formula, symmetry, method, remark, specific surface energy [J m⁻²]
Ba2NiTeO6(02-27) surface, "R-3m, no. 166", r²SCAN+U, may be polar, 1.02